First-principles data

Crystal	Space group	Theory	Formation enthalpy [eV atom⁻¹]
In8AlGaP6Sb4	C2, no. 5	HSE06	-0.26